Simulation summary

parallel-plate capacitor of wurtzite-type Al0.67Sc0.33N(0001) with both Mo(110) plates grounded, 8 cation planes thick, ordered alloy with zigzag chains of the rarer cation, bcc Mo strained to fit the film, single domain, with Ti in place of the metal of the electrode's first plane at its top interface, polarized away from the top interface, planes counted from the interface that the polarization points away from / r²SCAN+rVV10 (remark: not checked against measurements) / layer-resolved out-of-plane cation–anion polar shift (cation layer 7): 0.53 Å / layer-resolved out-of-plane cation–anion polar shift (cation layer 8): 0.56 Å
a shorted capacitor of tetragonal (P4mm) PbTiO3 (001) between Co-ended CoAl(001) electrodes, 16 cation planes thick, ending in TiO2 below and PbO above, CsCl-type CoAl strained to fit the film, abrupt single-domain model, polarized toward the top interface, planes counted from the interface that the polarization points away from / r²SCAN+rVV10 (remark: not checked against measurements) / layer-resolved out-of-plane cation–anion polar shift (cation layer 7): 0.27 Å / layer-resolved out-of-plane cation–anion polar shift (cation layer 8): 0.35 Å / layer-resolved out-of-plane cation–anion polar shift (cation layer 9): 0.27 Å / layer-resolved out-of-plane cation–anion polar shift (cation layer 10): 0.35 Å / layer-resolved out-of-plane cation–anion polar shift (cation layer 11): 0.27 Å / layer-resolved out-of-plane cation–anion polar shift (cation layer 12): 0.35 Å
RuO2/o-Hf0.5Zr0.5O2/RuO2 stack in short circuit ((001)-oriented Pca2_1 film, O-terminated (100) electrodes), 8 cation planes thick, ordered alloy, rutile RuO2 strained to fit the film, abrupt single-domain model, polarization counted from cubic fluorite, with 1/2 O added and 1/2 H added for each outermost cation at its top interface, polarized away from the top interface, planes counted from the interface that the polarization points away from / r²SCAN+rVV10 (remark: not checked against measurements; the film became distorted at an interface) / layer-resolved out-of-plane cation–anion polar shift (cation layer 7): 0.18 Å
a shorted capacitor of polar (Pca21) Hf0.5Zr0.5O2 (001) between Si-ended CoSi2(001) electrodes, 8 cation planes thick, ordered alloy, fluorite-type CoSi2 strained to fit the film, abrupt single-domain model, polarization counted from cubic fluorite, with 1 O added for each outermost cation at its top interface, polarized away from the top interface, planes counted from the interface that the polarization points away from / r²SCAN+rVV10 (remark: not checked against measurements; the electrode is strained by up to 5.1%) / layer-resolved out-of-plane cation–anion polar shift (cation layer 7): 0.29 Å